Calculated properties

compound	space group	system	method	remark	result
VGaO2	R-3m	-	HSE	-	calculated band gap 0.0 eV
CsNa2Bi	Pmmn	-	PET-MAD-S 1.6 (machine-learned potential)	-	E_f -0.5 eV atom⁻¹
GaAl5SbAs5	Pmm2	shear strain of +1.5% between the [100] and [010] directions	r²SCAN	-	calculated Eg^dir 1.317 eV
Hf3ZrO8	Amm2	-	r²SCAN	doubtful: two programs disagree under PBEsol	static dielectric constant κ 91